Task: estimate the PBEsol on rescaled r²SCAN geometries result for a freestanding 1.27-nm-diameter nanowire oriented along the [110] direction of Mo in Im-3m, cubic (36-atom repeat unit, axial transport at 300 K) (remark: not checked against measurements; the k-mesh may miscount a channel).
Answer: ballistic conductance at E − E_F = -0.2 eV 8.29 G₀, ballistic conductance at E − E_F = -0.1 eV 9.73 G₀, ballistic conductance at E − E_F = +0.1 eV 13.6 G₀ and ballistic conductance at E − E_F = +0.2 eV 9.83 G₀

Task: estimate the PBEsol + non-self-consistent spin-orbit coupling result for a freestanding 1.01-nm-diameter nanowire oriented along the [100] direction of Pt in Fm-3m, cubic (21-atom repeat unit, axial transport at 300 K) (remark: not checked against measurements).
Answer: ballistic conductance at E − E_F = -0.2 eV 7.35 G₀, ballistic conductance at E − E_F = -0.1 eV 8.06 G₀, ballistic conductance at E − E_F = +0.1 eV 9.04 G₀ and ballistic conductance at E − E_F = +0.2 eV 7.81 G₀